1. amorphous In2O3: r2SCAN on r2SCAN+rVV10 cells (remark: a learned potential made the glass) static dielectric constant 15.25, electronic dielectric constant 4.40
2. amorphous SiO2 with one OH group to six Si: r2SCAN on r2SCAN+rVV10 cells (remark: the glass is a bond-switching model) static dielectric constant 3.94, electronic dielectric constant 2.13